First-principles data

At the PET-MAD-S 1.6 (machine-learned potential) level, Mg4La2AuAg (Amm2) (+1.2% biaxial strain in the (010) plane) shows an atomic volume of 25 Å³ per atom.

At the DFT (r2SCAN) level, HfZr2S2Te3Se (P1) shows a theoretical band gap of 0.0 eV.

At the mBEEF level, monoclinic SnIBr₂ (C2/m) (-3% biaxial strain parallel to (001), zero out-of-plane strain) shows a theoretical band gap of 2.3 eV.

At the HISS+SOC level, trigonal CsRbPdC₂ (P3m1) (remark: doubtful) shows a hole effective mass (harmonic mean over directions) of 0.761 m_e.

According to DFT (r2SCAN), trigonal LaHfPO₆ (P312) has a mass density of 6.508 g/cc, an average nearest-neighbor distance ⟨d_NN⟩ of 1.844 Å, an a of 5.081 Å, a c of 5.073 Å and a mean distance d_avg of the 6 nearest atoms from the P site of 1.727 Å.

According to hybrid DFT (HSE06), rhombohedral In₇As₅Sb₂ (R3m) has a theoretical band gap of 0.0 eV.

According to rev-vdW-DF2, monoclinic Sn₂HfF₈ (C2/m) (-1.5% (001) biaxial strain) has an atomic volume of 17 Å³ per atom.

According to DFT (r2SCAN), monoclinic Zr₄Cu (C2/m) (fixed Zr₄Ag cell) has a density of states within about 0.2 eV of the Fermi energy of 1.119 states/eV per atom.

At the hybrid DFT (HSE06) level, trigonal Ta₃MoN₂ (P3m1) (+3% biaxial strain parallel to (0001), zero out-of-plane strain) shows a theoretical band gap of 0.0 eV.

According to rMS-RPBEl, tetragonal HfZrZn₂Ga₄ (I4/mmm) (-0.5% (110) biaxial strain) has a density of states within about 0.2 eV of the Fermi energy of 0.263 states/eV per atom.

According to MACE-MPA-0 (machine-learned potential), rhombohedral MoWIr₆Ge₈ (R3) has a Hill-averaged shear modulus G_H of 34.93 GPa, a modulus of elasticity (Hill average) of 88.96 GPa, an elastic stiffness constant C11 of 112.5 GPa, an elastic stiffness constant C12 of 29.16 GPa, an elastic stiffness constant C13 of 36.13 GPa and an elastic stiffness constant C33 of 175.6 GPa.

At the DFT (r2SCAN) level, hexagonal HfCo₇ (P6̄m2) shows an atomic volume of 12 Å³ per atom.